| Compound | Space group | Case | Theory | Quadrupole splitting (Ir) [mm/s] | Field gradient Vzz (Ir) [×10²¹ V/m²] | Field gradient's asymmetry (Ir) |
|---|---|---|---|---|---|---|
| Hf2RhIr | Cmcm | 193Ir nuclear gamma resonance (NGR) spectrum | r2SCAN | 2.65 | 15.1 | 0.95 |
| Hf6IrSe2 | P-62m | 193Ir nuclear gamma resonance (NGR) spectrum | r2SCAN | 4.11 | 26.7 | 0.00 |